DFT results

MS-B86bl run on AuSb2S2 [P2_1/m], sheet, 1 layer (remark: doubtful: the k-mesh, or the interpolation on it, may be too coarse) finished: electronic density of states near the Fermi level (within about 0.2 eV) = 0.208 states/eV per atom
r2SCAN run on MoWIn2O8 [P-1] finished: magnetization M = 0.17 Bohr magnetons per atom